Calculated properties

With HSE06, we obtain for polar orthorhombic (Pca21) Hf0.5Zr0.5O2 with Al on 6.25% of the cation sites and P on 6.25% of the cation sites (unstressed, disorder represented by a single Hf14Zr14Al2P2O64 quasirandom cell) (remark: not checked against measurements; uncertain, as one strain is very soft) a Hill bulk modulus of 159 GPa and a Hill shear modulus of 79 GPa. Calculations on the dissociation of adsorbed CH3CH2I into adsorbed CH2CH2I and H on PF3-precovered Ru(0001) (2.9 PF3 per nm²) (cell cross-section 1.02 nm^2) with optB88-vdW//rev-vdW-DF2 (remark: not checked against measurements; an adsorbed state may be short-lived) yield a reaction energy (each species adsorbed separately) of 0.09 eV. With HISS, we obtain for interstitial H near the interface of ZrO2/SiO2 on Si(001) (0.7 Å into the amorphous SiO2 from interface 2, the first interface of SiO2 with ZrO2, bonded to 1 O at charge +1, bonded to 1 Si at charge -1, Fermi level at the VBM of Si, against H2 molecules) (remark: one site in one model; not checked against measurements) a formation energy (charge +1) of -0.68 eV. Calculations on a Zn atom (bonded to 4 O; 3.25 Å from the defect) at interstitial H (charge -1; as a hydroxyl; nearest metals Ga at 2.1 Å, Ga at 2.3 Å, In at 2.4 Å, Zn at 2.7 Å and Zn at 3.2 Å) in a-In–Ga–Zn–O with cation ratio In:Ga:Zn = 2:3:1 with LAK on r²SCAN geometries (remark: such values missed their lab check; a learned potential made the glass; the structure isn't a minimum in HSE06; metals trap two of the electrons, and in HSE06 such forms are almost never as stable as charge +1) yield a quadrupole coupling C_Q of ⁶⁷Zn of 18.2 MHz. Calculations on the non-polar Pbcn phase of HfO2 with 6.25% of the cations replaced by La and 1.56% of the O sites vacant for charge compensation (coherent with the (001) plane of the polar phase at -3% biaxial strain, in its own most stable orientation, one SQS supercell (Hf30La2O63)) with r²SCAN (remark: not checked against measurements) yield an energy relative to the polar Pca21 film of -23.6 meV per formula unit. With B3LYP-D4/C-PCM, we obtain for the second transition state in the aqueous cleavage of the Al-N bond of Al(NH2)2(NH3)-NHAl(NH2)2(NH3) (a cluster model of AlN) by F⁻ (3 further explicit waters, etchant at 1 mol/L, a path on which the metal first binds the new group; at this point: H transfer) a Al-N distance (bond to the leaving group) of 2.036 Å and a magnitude of the imaginary frequency of 1184 cm-1. Calculations on wurtzite GaN co-doped with Ca (16.7% of cation sites) and Nb (8.33% of cation sites) (cell relaxed to zero stress, single Ga36Ca8Nb4N48 SQS, all units switched together via the layered hexagonal phase) with LDA (remark: not checked against measurements) yield a switching barrier of 297.3 meV per formula unit, an energy of the reversed state relative to the start, with the dopants left in place of 16.3 meV per formula unit and a spontaneous polarization (half the charge switched along c) of 124.9 μC/cm². Calculations on the gas-phase reaction NbH2F3 + H2 → NbH3F2 + HF with PBE0-D3(BJ)//ωB97X-D3(BJ) (remark: the same calculation in ωB97M-V missed its lab check on transition metals' reaction enthalpies) yield a reaction enthalpy at 298 K of 108.3 kJ/mol. Calculations on a substitutional iridium dopant in diamond (C) (-1 charge state, 1 × 10²⁰ defects per cm³, excluding phonon scattering by free carriers) with HSE06 (partly with r²SCAN force constants) + T-matrix and Boltzmann transport (remark: the same calculation in r2SCAN missed its lab check on dopants that give free carriers; from a small supercell, whose images affect the defect strongly; the force constants are rough) yield a lattice thermal conductivity at 300 K (with only the defect's mass change) of 520 W/(m K) and a lattice thermal conductivity at 300 K (with only the defect's force-constant change) of 607 W/(m K). Calculations on a surface Ge atom (bonded to Si and 2 Ge, and to Si of the adsorbate; 0.4 Å below the adsorbate-free surface's top heavy atom) beside intact adsorbed Si2Cl6 on pristine Si0.5Ge0.5(100) with buckled dimers in a p(2×2) arrangement (0.82 nm⁻² coverage) with r²SCAN ΔSCF on r²SCAN+rVV10 geometries (remark: its lab check passed, but had no case like this; one random arrangement of the alloy; a 3p hole stands in for the 3d one; at best metastable, as a reacted form is lower) yield a core-level Ge 3d5/2 binding energy (from the vacuum level of the adsorbate-free surface, calibrated to one measured line) of 34.00 eV, a core-level Ge 3d5/2 binding-energy shift (relative to the substrate's own line) of 0.08 eV, an initial-state part of the Ge 3d5/2 shift (relative to the substrate's own line) of 0.10 eV and a final-state (screening) part of the Ge 3d5/2 shift (relative to the substrate's own line) of -0.02 eV. With RPBE, we obtain for diffusion of the O interstitial or interstitialcy along the (10-11) twin boundary in WC-type TaN (remark: not checked against measurements) a migration barrier (along [1-210]) of 3.17 eV, a migration barrier (along [10-1-2]) of 3.17 eV, a migration barrier in the easiest direction minus the bulk's of -0.60 eV and a migration barrier in the easiest direction minus the bulk's, plus the segregation energy of -3.51 eV. With ωB97X-D3(BJ), we obtain for the gas-phase reaction Hf(CH3O)3Cp + SiH3OH → Hf(OSiH3)(CH3O)2Cp + CH3OH (second reactant: a molecular model of a lone silanol, in its smallest model; surface modeled: silica) a reaction entropy at 298 K and 1 bar of -2.0 J/(mol K). With r²SCAN, we obtain for Ta at the Σ19(331)[1-10] STGB in fcc Cu (solute swapped for a Cu atom 3.3 Å from the plane of the boundary, one per 1.11 nm² of boundary area) (remark: this method missed its lab check) a segregation energy from a substitutional site in bulk Cu (negative if bound) of -0.10 eV. Calculations on the band of the torsion of OH bonded to Si (mixed with the bend of OH bonded to Hf; the higher in wavenumber of 2 such; one mode per cell) at the reacting site before the step O-Hf(C5H5)(OH)2* + H2O → O-Hf(OH)3* + CpH (earlier: HfCp(NMe2)3 binds at O-H and loses NMe2 as HNMe2, then H2O replaces the grafted group's NMe2 with OH, releasing HNMe2 (twice)) on hydroxylated α-cristobalite SiO2(101) (single silanols, 4.9 OH/nm²) (supercell cross-section 1.6 nm²) with r²SCAN+rVV10 (remark: not checked against measurements) yield an infrared intensity (per cell, field normal to the surface) of 0.6 km/mol. Calculations on the reaction Rh(EtCp)(cod)* → Rh(cod)* + (EtCp)* on Rh(211) precovered with 1.1 (EtCp) per nm² (1.78 nm² cell, cod: 1,5-cyclooctadiene) with optB88-vdW//rev-vdW-DF2 (remark: the same calculation in rev-vdW-DF2 missed its lab check on clean surfaces' barriers; an adsorbate's ring lies on the surface, and has nearly left its metal) yield an activation barrier from the adsorbed reactant of 0.36 eV. Calculations on the reaction InCH3(g) → InCH3* (adsorption of a growth species) on H-covered InN(000-1) (H on three top atoms in four, 1.30 nm² cell) with HSE06-D3(BJ)//r²SCAN+rVV10 (remark: not checked against measurements) yield an adsorption energy (negative if bound) of -1.52 eV. With CCSD(T)//ωB97X-D3(BJ), we obtain for the gas-phase dissociative ionization e⁻ + Si(tBu)F3 → Si(tBu)F2 + F⁺ + 2 e⁻ (remark: not checked against measurements) a thermochemical threshold energy at 0 K of 24.39 eV. Calculations on a ruthenium-on-germanium substitution in cristobalite-like GeSe2 in I-42d, #122 (Δμi = 0 for all elements, relative to the elemental phases) with rev-vdW-DF2 with HSE06 band edges (remark: not checked against measurements) yield a formation energy with Fermi level in mid gap of 1.45 eV and a most stable charge with Fermi level in mid gap of 0.00 e. Calculations on H_Ru in RuAl(110) (Al/Ru-terminated, site depth 4.2 Å) (H displaced to one side of the vacant site, energy includes forming the vacancy) with RPBE on rescaled rev-vdW-DF2 geometries (remark: the same calculation in rev-vdW-DF2 missed its lab check on pure metals) yield a substitution energy (H taken from gaseous ½ H2, Ru returned to solid Ru) of 1.63 eV. Calculations on the reaction Cu(dmap)2* → Cu(dmap)* + dmap* on Al-terminated θ-CuAl2(001) precovered with 1.1 dmap per nm² (1.83 nm² cell, dmap: 1-dimethylamino-2-propoxide) with rev-vdW-DF2 (remark: this method missed its lab check on clean surfaces' barriers; the surface itself rearranges; it binds differently on the clean surface; the clean surface's value is doubtful) yield an energy of the transition state less that on the clean surface, both relative to the gas of 0.57 eV. Calculations on the reaction HCOOH* → HCOO* + H* on Mo(321) precovered with 1.2 PhEt per nm² (1.67 nm² cell, PhEt: ethylbenzene) with rev-vdW-DF2 (remark: this method missed its lab check on clean surfaces' barriers; any barrier to entering the layer is left out) yield an energy of the transition state relative to the gas-phase reactant of -1.37 eV. With LAK on r²SCAN geometries, we obtain for an O atom (bonded to 2 In, 1 Ga and 1 Zn; 3.35 Å from the defect) at an O vacancy holding two H (charge +2; as one H on metal and a hydroxyl; the missing O was bonded to 3 In and 1 Zn; nearest metals Zn at 1.9 Å, In at 2.1 Å, In at 2.2 Å, Ga at 3.7 Å and In at 3.8 Å) in a-In–Ga–Zn–O with cation ratio In:Ga:Zn = 2:1:2 (remark: such values missed their lab check; a learned potential made the glass) a quadrupole coupling C_Q of ¹⁷O of -3.57 MHz. Calculations on an intermediate of the gas-phase protolysis Co(EtCp)2 + HCl → Co(EtCp)Cl + EtCpH (doublet, whose only reacting bonds are the old Co-C and the new H-C; EtCpH: 1-ethylcyclopentadiene) with PBE0-D3(BJ)//ωB97X-D3(BJ) (remark: not checked against measurements) yield an enthalpy at 298 K relative to the separated reactants of 62.5 kJ/mol. With GGA-PBEsol, we obtain for platinum interfacial diffusion at the coincidence-lattice interface of Cu(111) against N-terminated WC-type TaN(0001) (surface cell ratio 4:3, misorientation 30°, ε1 = -0.6% and ε2 = -0.6% in TaN) (remark: the same calculation in r2SCAN missed its lab check; an idealized interface) a migration barrier of the pair of substitutional Pt and a vacancy on Cu sites (along [-101]) of 1.62 eV and a migration barrier of the pair of substitutional Pt and a vacancy on Cu sites (along [1-21]) of 1.62 eV.